| Compound | Symmetry | Case | Method | Remark | Result | measured |
|---|---|---|---|---|---|---|
| Ti2TaRuO8 | #71 | - | MACE-MPA-0 (machine-learned potential) | - | elastic Debye temperature 551.8 K | - |
| Pd2GeSi(1 0 0) surface | #31 | t_film = 3.5 Å | PET-OMAD-S (machine-learned potential) | - | surface energy 1.29 J/m² | - |
| ZrS2 | #194 | 2D form, 4 ML | PBE+D3(BJ) | - | mean distance to the nearest neighbour 2.574 Å; height between the outermost atoms 21.18 Å; mean spacing of the layers 6.011 Å | - |
| TiTaAl4 | #74 | Ge(Al) center (site 2 of 4), substitution level 1/16 | GGA-PBE | - | density of states within about 0.4 eV of the Fermi level 0.486 states/eV per atom | - |
| TiO2(B) | - | (1 0 0)-oriented surface, t_film = 17.5 Å | GGA-PBEsol | doubtful: a label or description may not fit the structure that was computed | surface energy 1.55 J/m² | TiO2 (rutile, P42/mnm): mean surface energy 2.2 J/m² (surface enthalpy) |
| W5Mo(0 1 0) surface | #65 | t_film = 4.5 Å | optB88-vdW | doubtful: it includes the strain energy of another functional's geometry | surface energy 3.22 J/m² | - |
| ZnCdHfGeO6 | #146 | - | MACE-MPA-0+D3(BJ) (machine-learned potential) | - | bulk modulus 187 GPa | - |
| ZnCd5O6 | P31m | - | GGA-PBEsol | - | volume 15.5 Å³ per atom | - |
| PdNiSi2(0 1 0) surface | #59 | t_film = 8.2 Å | r²SCAN | - | surface energy 1.35 J/m² | - |
| BN | #187 | 2D form, 2 ML | HSE06@PBE | doubtful | ionization energy 6.66 eV | - |
| In3GaSe3S | #8 | - | rev-vdW-DF2 | - | hole mass (harmonic mean over directions) 0.197 m_e | - |
| CaMg2Bi2 | #164 | - | PET-OMAD-S (machine-learned potential) | - | formation energy -0.58 eV per atom | - |